MS-PBEl predicts that rhombohedral Y2TeS (R3m) has an average DOS within approximately ±0.2 eV of the Fermi level of 0.178 states/eV per atom and an avg. Fermi velocity vF of 3.246 10⁵ m/s.

TASK gives a (010)-oriented orthorhombic Al2GaPdRh2Hf3 surface (Amm2) (18.6 Å film) an average DOS within approximately ±0.2 eV of the Fermi level of 0.465 states/eV per atom.

r²SCAN predicts that a (001)-oriented monoclinic NbNiO4 surface (C2/m) (18.4 Å film) has an average DOS within approximately ±0.2 eV of the Fermi level of 0.150 states/eV per atom, a spin polarization around the Fermi energy of 95.31 % and a maximum local spin moment of 1.174 μ_B.

TM gives rhombohedral AlRu4Ta3 (R-3m) an average DOS within approximately ±0.2 eV of the Fermi level of 0.782 states/eV per atom.

r2SCAN+SOC gives rhombohedral Al2HfSc4 (R-3m) an average DOS within approximately ±0.2 eV of the Fermi level of 0.960 states/eV per atom.

GGA-PBEsol predicts that the (010) surface of TaNbN (P21/m) (9.3 Å film) has an average DOS within approximately ±0.2 eV of the Fermi level of 0.580 states/eV per atom.

r2SCAN+D3(BJ) gives the (010) surface of Ta4CN (C2/m) (7.7 Å film) an average DOS within approximately ±0.2 eV of the Fermi level of 0.621 states/eV per atom.

HSE12 gives the (100) surface of Ti5Cu (Cmmm) (4.0 Å film) an average DOS within approximately ±0.2 eV of the Fermi level of 0.558 states/eV per atom.

r²SCAN gives tetragonal SnHf2 (I4/mcm) (remark: doubtful) an average DOS within approximately ±0.2 eV of the Fermi level of 0.309 states/eV per atom.

GGA-PBEsol gives a (110)-oriented monoclinic In4Sr3Ge2 surface (C2/m) (8.6 Å film) an average DOS within approximately ±0.2 eV of the Fermi level of 0.424 states/eV per atom.

GGA-PBEsol gives the (001) surface plane of cubic lithium superoxide (LiO2) (Pa-3) (7.2 Å film) an average DOS within approximately ±0.2 eV of the Fermi level of 0.979 states/eV per atom.

GGA-PBEsol predicts that the (10-10) surface of Mg2IrAl3 (P63/mmc) (13.6 Å film) has an average DOS within approximately ±0.2 eV of the Fermi level of 0.405 states/eV per atom.